First-principles data

Calculations on a Zn atom (bonded to 4 O; 3.42 Å from the defect) at an O vacancy with one H 2.6 Å away (charge -1; as H on metal; the missing O was bonded to 2 In and 1 Zn; the metals nearest to the vacant site are In at 1.5 Å, In at 1.9 Å, Zn at 3.3 Å, Zn at 3.4 Å and Zn at 3.5 Å) in a-InGaZnO4 (low density, 5.53 g/cc) with r2SCAN (remark: such values missed their lab check; a learned potential made the glass; the structure isn't a minimum in HSE06; metals trap two of the electrons, and in HSE06 such forms are almost never as stable as charge +1) yield a quadrupole coupling C_Q of ⁶⁷Zn of -14.1 MHz and a field-gradient asymmetry η of 0.16.